Calculated properties

RPBE+D3 run on SrLi4Se2I2 in P4/mmm, no. 123, S_I center (4-fold site), sublattice concentration 1/8 finished: net spin magnetisation per cell = 0.924 μB, largest on-site spin moment = 0.257 μB
PBE run on ScCu2AlO4 in P2/m, neutral Cu-on-Sc antisite, 32-atom cell (remark: doubtful: the moment doesn't fit the electron count, so bands are partly filled on this k-mesh) finished: net spin magnetisation per cell = 1.611 μB, largest on-site spin moment = 0.664 μB